DFT results

Task: estimate the DD-PBE0 result for amorphous gallium zinc oxide (Ga:Zn = 1:5 in atomic ratio) with interstitial oxygen (at a site where it relaxes in charge state 0 to a peroxide ion, with O–Zn bonds of 2.02, 2.03 and 2.10 Å on one O and 1.96 and 2.16 Å on the other) (remark: a learned potential made the glass; not checked against measurements, and a related check on crystals missed; a single hole may be bound too weakly; one site in one model; a lower form exists; includes a lasting rearrangement of the glass).
Answer: double acceptor level (-/2-) below Ec 1.97 eV and double acceptor level (-/2-) above Ev 1.57 eV

Q: What does HISS give for interstitial H in amorphous In-Ga-Sn oxide (In:Ga:Sn = 4:1:1) (mean over samples) (remark: a learned potential made the glass; not checked against measurements)?
A: The level depth EC − ε(+1/-1) with each charge at its own most stable site (charge -1 limited to the hydride form) is -0.97 eV.

Task: estimate the hybrid DFT (HSE06) result for an H at an O vacancy site in amorphous In W oxide with In and W in the atomic ratio 14:1 (mean value over the sites) (remark: a learned potential made the glass; not checked against measurements; the RPA puts such levels lower in energy; single trapped electrons weren't searched, and may be lower in hybrids; some of its traps are shallow in r2SCAN, and may ionise in a larger cell; leaves out sites that trap nothing; at some sites another trap is over 1 eV lower).
Answer: transition level (+/-) below Ec -1.17 eV and CTL (+1/-1) depth from the CBM, including any downhill hop at each charge -1.25 eV

Task: estimate the hybrid DFT (HSE06) result for the Mo_i defect in alpha-aluminum fluoride (R-3c, rhombohedral) (remark: a lower state may be missing; less sure for a partly filled d or f shell; a charge may not be stable; the host's gap may be too narrow; this method missed its lab check).
Answer: triple acceptor level (2-/3-) below Ec 0.13 eV